tetragonal TaRu(101)/tetragonal SrS2(001) interface | r²SCAN+rVV10 (remark: this method failed a lab check: work of separation) | work of separation 3.39 J/m²
MgCu2-type ZrW2(111)/hexagonal Mg(0001) interface | r²SCAN+rVV10 | work of separation 3.64 J/m² | shortest distance across 2.92 Å | contact potential 1.13 eV
orthorhombic NbB(010)/tetragonal Ta5Si3(110) interface | r²SCAN+rVV10 | work of separation 4.57 J/m² | shortest distance across 2.47 Å | contact potential -0.194 eV
Cmcm HfGe2(010) on Pnma Cd2GeAs4(001) | r²SCAN+rVV10 (remark: this method failed a lab check: work of separation) | work of separation 1.36 J/m²
NiAl(110) on YF3(001) (β-YF3 structure) | r²SCAN+rVV10 (remark: this method failed a lab check: a work of adhesion's change between two substrates) | work of separation 0.650 J/m² | work of adhesion (at most twice the metal's surface energy) 0.652 J/m² | contact angle 132 degrees
orthorhombic BaAg2(011)/hexagonal TiB2(10-11) interface | r²SCAN+rVV10 | work of separation 1.61 J/m² | shortest distance across 2.28 Å | contact potential -2.28 eV
face-centered cubic Au(111)/cubic GaSb(111)A interface | r²SCAN+rVV10 (remark: this method failed a lab check: work of separation) | work of separation 1.19 J/m²
W(110) on ZrO2(−111) (baddeleyite structure) | r²SCAN+rVV10 (remark: this method failed a lab check: a work of adhesion's change between two substrates) | work of separation 1.82 J/m² | work of adhesion (at most twice the metal's surface energy) 1.82 J/m² | contact angle 122 degrees